Simulation summary

At the RPBE level, the (110) face of Pd$_3$As (space group No. 82) shows an E$_{ad}$ of H using RPBE of -0.05 eV, an E$_{ad}$ of O using RPBE of 1.94 eV and a RPBE adsorption energy of H relative to that of O of -1.99 eV. At the RPBE level, the (0001) face of WPd$_4$ (space group No. 166) shows an E$_{ad}$ of H using RPBE of -0.42 eV, an E$_{ad}$ of S using RPBE of -1.103 eV and a RPBE adsorption energy of H relative to that of S of 0.68 eV. According to RPBE, the (0001) face of Ca$_3$Ni$_6$SiB$_2$ (space group No. 166) has an E$_{ad}$ of H using RPBE of -0.25 eV. At the RPBE level, the (210) face of ZrCuGe (space group No. 62) shows an E$_{ad}$ of H using RPBE of -0.427 eV, a RPBE E$_{ad}$(CO) of -0.99 eV and a RPBE adsorption energy of H relative to that of CO of 0.56 eV. At the RPBE level, the (10-11) face of SmNiAs (space group No. 187) shows an E$_{ad}$ of H using RPBE of -0.93 eV, a RPBE E$_{ad}$(CH$_3$) of 0.03 eV and a RPBE adsorption energy of H relative to that of CH$_3$ of -0.96 eV. At the RPBE level, the (01-15) face of Dy$_3$S$_2$ (space group No. 166) shows an E$_{ad}$ of H using RPBE of -1.09 eV. According to RPBE, YHf$_5$N$_6$ (space group No. 12) has an E$_{ad}$ of H using RPBE of -0.47 eV, an E$_{ad}$ of S using RPBE of -2.06 eV and a RPBE adsorption energy of H relative to that of S of 1.59 eV. At the RPBE level, the (100) surface of Fe3CoGa (space group Cm) shows an E$_{ad}$ of H using RPBE of -0.46 eV, a RPBE E$_{ad}$(CH$_3$) of 0.85 eV and a RPBE adsorption energy of H relative to that of CH$_3$ of -1.31 eV. At the RPBE level, the (112) face of Sr$_5$Sn$_3$ (space group No. 140) shows an E$_{ad}$ of H using RPBE of -0.59 eV, an E$_{ad}$ of S using RPBE of -2.73 eV and a RPBE adsorption energy of H relative to that of S of 2.15 eV. At the RPBE level, the (110) face of Fe$_4$Co$_5$ (space group No. 139) shows an E$_{ad}$ of H using RPBE of -0.41 eV, an E$_{ad}$ of S using RPBE of -1.89 eV and a RPBE adsorption energy of H relative to that of S of 1.48 eV. At the RPBE level, the (0001) surface of Zn2FeCr3O8 (space group R-3m) shows an E$_{ad}$ of H using RPBE of -0.22 eV. According to RPBE, LaNi3Rh2 (space group Cmmm) has an E$_{ad}$ of H using RPBE of -0.62 eV. At the RPBE level, Zr$_4$C$_3$O (space group No. 65) shows an E$_{ad}$ of H using RPBE of 0.04 eV. According to RPBE, the (121) face of Mg$_4$In (space group No. 87) has an E$_{ad}$ of H using RPBE of -0.01 eV. At the RPBE level, the (001) face of tetragonal YSi$_2$ (slab: large) shows an E$_{ad}$ of H using RPBE of -0.18 eV. At the RPBE level, NbPd6Ag (space group Cmmm) (remark: −0.46 eV on another face) shows an E$_{ad}$ of H using RPBE of -0.20 eV. According to RPBE, the (110) face of Fe$_3$Ir (space group No. 225) has an E$_{ad}$ of H using RPBE of -0.52 eV, a RPBE E$_{ad}$(CO) of -1.462 eV and a RPBE adsorption energy of H relative to that of CO of 0.94 eV. According to RPBE, the (110) face of γ-Ag$_5$Zn$_8$ (remark: relaxed again to a volume 9% larger than its try's) has an E$_{ad}$ of H using RPBE of 0.29 eV, a RPBE E$_{ad}$(OH) of 0.05 eV and a RPBE adsorption energy of H relative to that of OH of 0.25 eV. According to RPBE, the (103) face of LaPd$_2$Ge$_2$ (space group No. 139) has an E$_{ad}$ of H using RPBE of 0.051 eV, a RPBE E$_{ad}$(CO) of -0.52 eV and a RPBE adsorption energy of H relative to that of CO of 0.57 eV. According to RPBE, the (001) face of ZrNiGe$_2$ (space group No. 129) has an E$_{ad}$ of H using RPBE of -0.147 eV, a RPBE E$_{ad}$(CO) of -1.31 eV and a RPBE adsorption energy of H relative to that of CO of 1.16 eV. According to RPBE, the (110) face of Cd$_2$V$_2$O$_7$ (space group No. 12) has an E$_{ad}$ of H using RPBE of 0.32 eV.